Calculated properties

At the r²SCAN-D4/SMD//B3LYP-D4 level, Si–Ge bond cleavage in Si(GeH₃)(OH)₂-GeH₃ (a cluster model of SiGe) by F⁻ in aqueous solution (associative attack at 1 molar etchant, with 4 more water molecules included explicitly) (remark: this method missed its lab check) shows a relative Gibbs energy of the pre-reactive complex (25 °C, separated reactants as zero) of 1.7 kJ/mol, a ΔG of TS1 for Si-F bond formation at 25 °C with respect to the separate reactants of 26.4 kJ/mol, a G(first intermediate, adduct) − G(separated reactants) at 25 °C of 14.1 kJ/mol, a G(TS2) − G(separated reactants) for the Si–Ge bond-breaking step at 25 °C of 20.5 kJ/mol, a free energy of intermediate 2, with the bond cleaved and a new group on the centre, relative to the isolated reactants at 25 °C of -6.2 kJ/mol and a free energy of the H-transfer transition state TS3 relative to the isolated reactants at 25 °C of -2.3 kJ/mol.

At the r²SCAN on r²SCAN+rVV10 geometries level, the reaction Si-H + HCl → Si-Cl + H2 of one molecule with one Si-H bond in Si-rich a-SiN:H with 13 at.% H (Si₅₂N₅₆H₁₆ model) (typical Si–H bond (1.49 Å), Si coordinated by 1 H + 1 N + 2 Si, leaving H bonded to 1 Si) (remark: the same calculation in r2SCAN+rVV10 missed its lab check on reaction energies; the glass is a bond-switching model) shows an E_products − E_reactants (free molecule and empty glass as reactants, byproduct removed to the gas phase) of -0.04 eV.